[RPBE//rev-vdW-DF2] adsorbed CH2CHCHC on Ru(10-11) (remark: the same calculation in rev-vdW-DF2 missed its lab check): formation energy (against CH4(g) and H2(g)) = 3.96 eV